Computed values

Formula & Space group & Method & Result \\
\hline
K$_{3}$CeTb$_{2}$S$_{6}$ & #12 & r²SCAN+rVV10 shifted to the HSE06 gap & index of refraction at 589 nm for light polarized perpendicular to the ab-plane 1.99; index of refraction for a-polarized light (589 nm) 2.10; n$_{b}$(589 nm) 2.10 \\
SrHF & P4/nmm & r²SCAN shifted to the HSE06 gap & n$_{⊥c}$ (λ = 589 nm) 1.65; real part of the refractive index for E ∥ c at 589 nm 1.62 \\